Compound & Case & Method & Remark & Result \\
\hline
clean Si(001)-(2×1) surface with As as the topmost atomic layer & neutral Te atom on Si's site, cell cross-section 2.36 nm² parallel to the surface & rev-vdW-DF2//r2SCAN+rVV10 & r2SCAN+rVV10 missed its lab check & segregation energy from the ninth to the second atomic layer, negative if favourable -0.86 eV; segregation energy from layer 9 to layer 3 (between dimer rows), negative if favorable -0.12 eV; E(layer 4, under a dimer row) − E(layer 9) 0.28 eV; segregation energy from layer 9 to layer 6, negative if favorable -0.01 eV \\
biaxially strained (−3.0%) clean Si(001)-(2×1) & neutral Te atom on Si's site, cell cross-section 2.22 nm² parallel to the surface & RPBE//r2SCAN+rVV10 & r2SCAN+rVV10 missed its lab check; may include the trapping of the dopant's carrier & segregation energy from the ninth to the second atomic layer, negative if favourable -1.24 eV; segregation energy from layer 9 to layer 3 (between dimer rows), negative if favorable -0.57 eV; energy of the atom in the fourth layer between the dimer rows relative to the ninth layer -0.47 eV; segregation energy from layer 9 to layer 6, negative if favorable -0.16 eV \\